Calculated properties

- bare Cu(111), ordered monolayer of the alkyne C10H18 (R-C≡CH → RCC* + ½ H2, R = octyl), 5.21 molecules per nm², 2 per cell: rev-vdW-DF2 (remark: not checked against measurements) reaction energy per molecule (from the uncoated surface and the gas, negative if favourable) -1.26 eV, reaction energy per area (from the uncoated surface and the gas, negative if favourable) -6.6 eV/nm², work function of the uncoated surface 5.07 eV
- (110) rs-MgO/rs-BeO SL, 5 and 1 cation planes in turn, stress-free, space group Pm, pseudocubic axes a ≤ b: PBEsol on r2SCAN+rVV10 geometries (remark: this method missed its lab check) optical permittivity along a 3.15, optical permittivity along b 3.15, optical permittivity along c 3.16